compound; space group; system; method; result
andalusite-type Al2GeO5; -; -; r²SCAN; formation enthalpy -2.74 eV atom⁻¹
Nb5Si3; P63/mcm; (11-22) surface; r²SCAN; work function φ 4.12 eV
spinel iron orthogermanate; -; -; r²SCAN+U; formation enthalpy -1.72 eV atom⁻¹
rhombohedral bismuth ferrite; R3c; -; r²SCAN+U; calculated E_g^dir 2.70 eV